DFT results

HoCuIn in P-62m was studied in r²SCAN, where its shear modulus equals 49 GPa and its Young's modulus equals 124 GPa.
Be2InAsTe2 in Cmc21 was studied in r2SCAN+rVV10, where its shear modulus equals 36 GPa and its Young's modulus equals 90 GPa.
Y2Ba3O5 in I4/mmm was studied in r2SCAN+rVV10, where its shear modulus equals 24 GPa and its Young's modulus equals 60 GPa.
Within r²SCAN, Ta2Ce2C3 in Cmmm is found to have a shear modulus of 116 GPa and a Young's modulus of 292 GPa.
Within r²SCAN, Ba5Ta8Te9 in Cmmm is found to have a shear modulus of 20 GPa and a Young's modulus of 52 GPa.
Within r²SCAN, Sc2AsS in I4_1/amd is found to have a shear modulus of 66 GPa and a Young's modulus of 161 GPa.
Within r²SCAN, W3Ta in Immm is found to have a shear modulus of 131 GPa and a Young's modulus of 341 GPa.
CaGeSi in R-3m was studied in r2SCAN+rVV10, where its shear modulus equals 44 GPa and its Young's modulus equals 108 GPa.
Within r²SCAN, AlKTe2 in I4/mcm is found to have a shear modulus of 13.9 GPa and a Young's modulus of 34.2 GPa.
alpha-sodium molybdate was studied in r2SCAN+rVV10, where its shear modulus equals 36 GPa and its Young's modulus equals 90 GPa.
Within r²SCAN, Sc15CmO24 in R-3 is found to have a shear modulus of 83 GPa and a Young's modulus of 215 GPa.
TiPt5Hg2 in I4/mmm was studied in r²SCAN, where its shear modulus equals 47 GPa and its Young's modulus equals 128 GPa.
SrCa2O2(O2) in P4/nmm was studied in r²SCAN, where its shear modulus equals 62 GPa and its Young's modulus equals 153 GPa.
lead sesquioxide (Pb2O3) in P2_1/c was studied in r²SCAN, where its shear modulus equals 37 GPa and its Young's modulus equals 96 GPa.
Hf2SrN3 in P-3m1 was studied in PBEsol, where its shear modulus equals 142 GPa and its Young's modulus equals 343 GPa.
Al4Bi2O9 in Pbam was studied in PBEsol, where its shear modulus equals 72 GPa and its Young's modulus equals 177 GPa.